## Ni(CH3CH(CH3)NCHCHNC(CH3)CH3)/Ni2Al3(10-11) (Al-terminated)
rev-vdW-DF2 results
remark: this method missed its lab check
E_f (vs. Ni(s), CH4(g), NH3(g), H2(g)): 5.19 eV

## an O vacancy near the interface of amorphous La2O3 on amorphous SiO2, 1.5 Å into the amorphous SiO2 from interface 2, at a site bonded to 1 La + 2 Si, Fermi level at the VBM of amorphous La2O3, against O2 molecules
HSE06 results
remark: one site in one model; includes a wider rearrangement of the stack; not converged with the cell's size; not checked against measurements
defect formation energy in charge state +2: 0.03 eV
defect formation energy in charge state +1: 2.45 eV
defect formation energy in charge state 0: 5.07 eV

## CH3CCHCCH2 adsorbed on Al-terminated RuAl(100) precovered with 7.4 Al per nm², 1.07 nm² cell
optB88-vdW//rev-vdW-DF2 results
remark: the same calculation in rev-vdW-DF2 missed its lab check on clean surfaces
formation energy ΔE_f with respect to gaseous CH4 and H2: 4.51 eV
ΔE_ads relative to the clean surface (positive = weaker adsorption): -0.36 eV

## CH2OH adsorbed on Ir(211) precovered with 9.1 CO per nm², 1.09 nm² cell
RPBE//rev-vdW-DF2 results
remark: the same calculation in rev-vdW-DF2 missed its lab check on clean surfaces; the layer rearranges into a higher form than its reference, and a lower one may exist
formation energy referenced to gas-phase CH4, H2O and H2: 2.69 eV

## interstitial-type O defect near the boundary of non-crystalline Al2O3 on non-crystalline InGaZn4O7, 0.3 Å into the amorphous Al2O3 from interface 2, bonded to 3 Al at charge 0, bonded to 3 Al at charge -2, Fermi level at the VBM of amorphous InGaZn4O7, against O2 molecules
r2SCAN results
remark: one site in one model; the defect moves or rebonds away from this site; not converged with the cell's size; not checked against measurements
defect formation energy in charge state -1: 1.26 eV
defect formation energy in charge state -2: 1.87 eV

## interstitial O near the SiO2/Si0.75Ge0.25(001) interface, with the Si0.75Ge0.25 strained to Si, 2.4 Å into the amorphous SiO2 from interface 1, bonded to 2 Si at charge 0, bonded to 2 Si at charge -2, Fermi level at the VBM of Si0.75Ge0.25, against O2 molecules
r2SCAN results
remark: one site in one model; the defect moves or rebonds away from this site; not checked against measurements
defect formation energy in charge state 0: 1.23 eV

## O interstitial adjacent to the Ga-terminated GaAs(001)/Al2O3 interface, 1.4 Å into the amorphous Al2O3 from interface 2, the lower cation-terminated (001) face of GaAs against Al2O3, bonded to 1 Al + 1 O at charge 0, bonded to 1 Al + 1 Ga at charge -2, Fermi level at the VBM of GaAs, against O2 molecules
HISS results
remark: one site in one model; not checked against measurements
defect formation energy in charge state 0: 0.66 eV
defect formation energy in charge state -2: 0.29 eV

## interstitial Cl in a-InGaZnO4 cooled at a rate of 270 K ps⁻¹, where at charge -1 it settles as chloride, Cl forming 2.53 Å and 2.71 Å bonds to In, Fermi level at the bottom of the conduction band, ½Cl2 as the reference state
DD-PBE0 results
remark: a learned potential made the glass; not checked against measurements; one site in one model
formation energy in charge state -1: -2.22 eV